Computed values

N12 run on ZrAgZn2 in Fm-3m finished: K_0 = 108 GPa
HSE06+D3(BJ) run on NbMoS4 in R3m, +1.5% shear strain between [11-20] and [1-100] finished: calculated E_g = 0.00 eV
r²SCAN run on K2ZrTiO6 in Cm, no. 8 finished: effective mass of electrons = 1.67 mₑ
PET-OMAD-S (machine-learned potential) run on NaBiS2 in P4/mmm finished: mean atomic volume = 22.3 Å³/atom
r²SCAN run on Co2CuIn2 in I4/mmm, no. 139, ε_[100] = -1.2%, uniaxial finished: density of states within about 0.2 eV of the Fermi energy = 0.631 states/eV per atom, spin polarization near E_F = -65.96 %, maximum local spin moment = 1.771 Bohr magnetons
HSE06 run on Co4AgFe in Pmm2, no. 25 finished: density of states within about 0.2 eV of the Fermi energy = 0.327 states/eV per atom, spin polarization near E_F = -38.89 %, maximum local spin moment = 3.267 Bohr magnetons
rev-vdW-DF2 run on Ti5S2Se4Te4 in P3m1, no. 156 finished: formation energy per atom = -1.04 eV atom⁻¹
r²SCAN-L run on Mg2Hg4SSe5 in P3m1, no. 156, -3% (0001) biaxial strain finished: mean atomic volume = 27.4 Å³/atom
r²SCAN run on YLuTa2N4O2 in Fmm2, no. 42 finished: effective mass of electrons = 0.46 mₑ
HSE06 run on SrCa4Mg in P4/mmm finished: calculated E_g = 0.00 eV
PET-OMat-S (machine-learned potential) run on Cd2InVAs4 in I-4, +0.75% biaxial strain in the (001) plane finished: elastic strain energy = 0.488 meV atom⁻¹, mean in-plane stress (negative in compression) = 0.369 GPa
r²SCAN run on Ti2NbNi3Cu3Al3 in Imm2, at 5 GPa finished: density of states within about 0.4 eV of the Fermi energy = 0.340 states/eV per atom
r²SCAN run on Ge4SSe2Te in P2/m, no. 10, P = 1.5 GPa finished: mean atomic volume = 22.1 Å³/atom
HSEsol run on Sr4CaCd in P4/mmm finished: density of states within about 0.2 eV of the Fermi energy = 0.945 states/eV per atom, shear modulus (VRH average) = 8.02 GPa, Young's modulus E in the Hill approximation = 20.56 GPa, C11 = 27.75 GPa, C12 = 8.16 GPa, C13 = 13.24 GPa
AM05 run on Li3NbS2Se2 in Cmm2, no. 35, +0.8% (100) biaxial strain finished: calculated smallest valence-to-conduction band gap at the same k-point = 2.811 eV
LDA run on Cr (chromium) in Im-3m, no. 229, +0.5% (001) biaxial strain finished: density of states within about 0.2 eV of the Fermi energy = 0.683 states/eV per atom, average electron speed at the Fermi level = 5.474 10⁵ m/s, elastic strain energy = 1.062 meV atom⁻¹, mean in-plane stress (negative in compression) = 3.087 GPa
MS2 run on CoAl (cobalt aluminide) in P213, no. 198 (remark: doubtful: it includes the strain energy of another functional's geometry) finished: formation energy per atom = -0.42 eV atom⁻¹ [measured: CoAl (Pm-3m): formation enthalpy = -26.4 kcal/mol (298 K)]
rev-vdW-DF2 run on Au2Sn3 in P63/mmc, no. 194 finished: density of states within about 0.2 eV of the Fermi energy = 0.441 states/eV per atom
WC run on HfMnGa in I4mm, no. 107 (remark: doubtful: it includes the strain energy of another functional's geometry) finished: formation energy per atom = -0.23 eV atom⁻¹
r²SCAN run on Ru2Co2Al7 in C2/m finished: density of states within about 0.4 eV of the Fermi energy = 0.530 states/eV per atom
rev-vdW-DF2 run on RhTeBr in C2/m, no. 12 (remark: doubtful) finished: effective mass of electrons = 0.35 mₑ
PBEsol run on Pd2Pt6Si in Immm, no. 71, -1.5% [010] uniaxial strain, lateral dimensions fixed finished: density of states within about 0.2 eV of the Fermi energy = 0.987 states/eV per atom, elastic strain energy = 4.269 meV atom⁻¹, applied uniaxial stress (σ > 0 for tension) = -6.600 GPa
HSE06 run on BaHfSb2O8 in C2/m, no. 12, -0.75% (001) biaxial strain finished: calculated smallest valence-to-conduction band gap at the same k-point = 4.440 eV, elastic strain energy = 0.950 meV atom⁻¹, mean in-plane stress (negative in compression) = -0.776 GPa
PET-MAD-S 1.6 (machine-learned potential) run on MoAlO2 in R-3m, no. 166 finished: shear modulus (VRH average) = 111.6 GPa, Young's modulus E in the Hill approximation = 289.9 GPa, C11 = 329.8 GPa, C12 = 161.2 GPa, C13 = 150.7 GPa, C33 = 667.4 GPa